First-principles data

Ge6TaZr2 [C222, no. 21] was studied in PET-MAD-S 1.6 (machine-learned potential), where its volume equals 17 Å³/atom. Within TASK, Cu substituting for Zn (site 1 of 2) in HgZn2S3 [R3m] (1 in 8) (remark: doubtful: the moment doesn't fit the electron count, so bands are partly filled on this k-mesh) is found to have a net spin moment of the cell of 0.730 μB and a largest spin moment on one atom of 0.267 μB. The (100) face of AlAu2BaGa [P4/nmm, no. 129] (4.6 Å thick film) was studied in r2SCAN, where its density of states within about 0.2 eV of the Fermi level equals 0.607 states/eV per atom. Within rev-vdW-DF2, a neutral Te self-interstitial (Te_i) in Pd2SbTe3 [P-3, no. 147] (36-site supercell) is found to have a density of states within about 0.4 eV of the Fermi level of 0.530 states/eV per atom. Within HSE06, Rb3MnH5 [I4/mcm] (remark: not the ground state) is found to have a calculated widest gap near the Fermi level of 3.649 eV, a calculated gap between filled and empty levels of 3.649 eV and a largest spin moment on one atom of 4.391 μB. Within PBEsol, the (100) face of ordered PdSe0.5S1.5 [P2_1, no. 4] (17.3 Å thick film) is found to have a density of states within about 0.2 eV of the Fermi level of 0.252 states/eV per atom. Within r2SCAN+D3(BJ), a neutral Ta vacancy (V_Ta) in Hf2Se4TaTe2 [P3m1, no. 156] (36-site supercell) is found to have a mean outward shift of the defect site's first shell of neighbours of 0.012 Å and a largest shift of a host atom of 0.195 Å. A neutral N vacancy (V_N) (site 3 of 3) in Cr3N4Nb4W [Amm2, no. 38] (24-atom host supercell, chemical potentials taken from the elemental phases) was studied in PBEsol, where its defect formation energy equals 2.8 eV.